AuSi2As4 (space group I-42m) was studied in r²SCAN, where its minimum silicon–arsenic bond distance d_min equals 2.36 Å and its minimum gold–arsenic bond distance d_min equals 2.64 Å. Tl5AtBr8 (space group I-4) was studied in r²SCAN+rVV10, where its minimum astatine–bromine bond distance d_min equals 2.76 Å and its minimum thallium–bromine bond distance d_min equals 3.08 Å.